Computed values

At the PBE level, S3SeTe2Zn6 (P3m1, trigonal) (+0.8% isotropic strain within the (0001) plane) shows a hole mass (harmonic mean over directions) of 0.318 m_e.

At the r²SCAN+D3(BJ) level, Ga3In5Te8 (P3m1, trigonal) shows a hole mass (harmonic mean over directions) of 0.184 m_e.

At the PBEsol level, MgCdZn2Te4 (Cm) shows a hole mass (harmonic mean over directions) of 0.282 m_e.

According to r²SCAN+D3(BJ), GeO8SiSn2 (P2/m, monoclinic) has a hole mass (harmonic mean over directions) of 1.464 m_e.

According to PBE+D3(BJ), AlAs3In3P (R3m, rhombohedral) has a hole mass (harmonic mean over directions) of 0.087 m_e.

According to GFN1-xTB (tight binding), W4SeS7 (Cm) (-1.6% biaxial strain in the (100) plane) (remark: doubtful) has a hole mass (harmonic mean over directions) of 0.759 m_e.

At the PBEsol level, GaN3ScY (P3m1, trigonal) shows a hole mass (harmonic mean over directions) of 0.625 m_e, a shear modulus (Hill average) of 80.10 GPa, a Young's modulus (Hill average) of 211.3 GPa, an elastic constant C11 of 347.2 GPa and an elastic constant C12 of 140.1 GPa.

At the r2SCAN level, NbO8Sc2Ta (I-4, tetragonal) (-2% isotropic strain within the (001) plane) shows a hole mass (harmonic mean over directions) of 1.681 m_e and a mean in-plane stress, positive in tension of -9.970 GPa.

According to revPBE, CuPt-ordered AlInP2 (R3m, rhombohedral) has a hole mass (harmonic mean over directions) of 0.271 m_e.

According to PBE, GeSi3O8 (Cmmm) has a hole mass (harmonic mean over directions) of 1.305 m_e.

At the LDA level, PbSb2O6-type calcium metaantimonate (P-31m, trigonal) shows a hole mass (harmonic mean over directions) of 3.073 m_e.

At the PBEsol level, Sn3Ge4Se4Te3 (R3m) (remark: doubtful: the gap is so narrow that the bands may be inverted) shows a hole mass (harmonic mean over directions) of 0.164 m_e.